DFT results

MN15-L run on monoclinic Ga2B3P5 (Cm) finished: onset of strong absorption (10 per μm) = 3.474 eV, reflectance at 589 nm = 28.30 %, refractive index at 589 nm = 3.273, extinction coefficient at 589 nm = 0.018, refractive index at 193 nm = 2.672, extinction coefficient at 193 nm = 3.408
r²SCAN run on cubic ordered MgTe0.75Se0.25 (Pm-3m) finished: onset of strong absorption (10 per μm) = 3.245 eV, reflectance at 589 nm = 24.45 %, refractive index at 589 nm = 2.956, extinction coefficient at 589 nm = 0.007, refractive index at 193 nm = 2.054, extinction coefficient at 193 nm = 2.774
B1WC run on rhombohedral Al5GaN5P (R3) finished: onset of strong absorption (10 per μm) = 4.736 eV, reflectance at 589 nm = 15.78 %, refractive index at 589 nm = 2.318, extinction coefficient at 589 nm = 0.000, refractive index at 193 nm = 2.817, extinction coefficient at 193 nm = 0.863
CAM-B3LYP run on rhombohedral Hf2TiS3Se3 (R3) finished: onset of strong absorption (10 per μm) = 4.061 eV, reflectance at 589 nm = 21.68 %, refractive index at 589 nm = 2.743, extinction coefficient at 589 nm = 0.000, refractive index at 193 nm = 2.538, extinction coefficient at 193 nm = 1.221
PBEsol run on Ge4SeTe2S (Cm) (remark: doubtful) finished: onset of strong absorption (10 per μm) = 0.730 eV, refractive index at 589 nm = 3.730
r²SCAN run on cubic NaTiIrSn (F-43m) finished: onset of strong absorption (10 per μm) = 1.708 eV, reflectance at 589 nm = 59.80 %, refractive index at 589 nm = 5.980, extinction coefficient at 589 nm = 3.284, refractive index at 193 nm = 1.867, extinction coefficient at 193 nm = 2.146
MVS run on β-beryllium oxide finished: onset of strong absorption (10 per μm) = 9.097 eV, reflectance at 589 nm = 6.024 %, refractive index at 589 nm = 1.651, extinction coefficient at 589 nm = 0.000, refractive index at 193 nm = 1.765, extinction coefficient at 193 nm = 0.000; vs experiment: BeO (hexagonal, P63mc): refractive index = 1.719 (293 K)
DD-r2SCANH run on monoclinic CsLiGeF6 (C2) finished: onset of strong absorption (10 per μm) = 12.89 eV, reflectance at 589 nm = 1.885 %, refractive index at 589 nm = 1.318, extinction coefficient at 589 nm = 0.000, refractive index at 193 nm = 1.348, extinction coefficient at 193 nm = 0.000
SCAN0 run on cubic Mg4TeS3O16 (P-43m) finished: onset of strong absorption (10 per μm) = 7.972 eV, reflectance at 589 nm = 2.143 %, refractive index at 589 nm = 1.343, extinction coefficient at 589 nm = 0.000, refractive index at 193 nm = 1.437, extinction coefficient at 193 nm = 0.000
r²SCAN run on orthorhombic copper germanium selenide (Cmc21) finished: onset of strong absorption (10 per μm) = 1.020 eV, reflectance at 589 nm = 35.38 %, refractive index at 589 nm = 3.152, extinction coefficient at 589 nm = 1.507, refractive index at 193 nm = 2.076, extinction coefficient at 193 nm = 1.622
HSE06 run on Na3PS4 (Pmn21) finished: onset of strong absorption (10 per μm) = 5.104 eV, reflectance at 589 nm = 9.387 %, refractive index at 589 nm = 1.883, extinction coefficient at 589 nm = 0.000, extinction coefficient at 193 nm = 0.951
PBEsol run on monoclinic CuGaTeS (Cc) finished: onset of strong absorption (10 per μm) = 1.556 eV, reflectance at 589 nm = 36.82 %, refractive index at 589 nm = 3.485, extinction coefficient at 589 nm = 1.396, refractive index at 193 nm = 1.830, extinction coefficient at 193 nm = 2.227
revPBE0 run on monoclinic Sn2Ge2STe3 (Cm) (remark: doubtful) finished: onset of strong absorption (10 per μm) = 1.386 eV, reflectance at 589 nm = 66.08 %, refractive index at 589 nm = 8.364, extinction coefficient at 589 nm = 3.307, refractive index at 193 nm = 1.197, extinction coefficient at 193 nm = 2.124
TM run on orthorhombic ThTlAuS3 (Cmcm) finished: onset of strong absorption (10 per μm) = 2.359 eV, reflectance at 589 nm = 32.55 %, refractive index at 589 nm = 3.654, extinction coefficient at 589 nm = 0.087, refractive index at 193 nm = 1.990, extinction coefficient at 193 nm = 1.677
PBEsol run on tetragonal ZrTiSi2O8 (I-4m2) finished: onset of strong absorption (10 per μm) = 3.067 eV, reflectance at 589 nm = 17.07 %, refractive index at 589 nm = 2.408, extinction coefficient at 589 nm = 0.000, refractive index at 193 nm = 2.058, extinction coefficient at 193 nm = 0.792
mBJ run on orthorhombic ordered CdSe0.125Te0.875 (Pmm2) finished: onset of strong absorption (10 per μm) = 2.878 eV, reflectance at 589 nm = 23.08 %, extinction coefficient at 589 nm = 0.224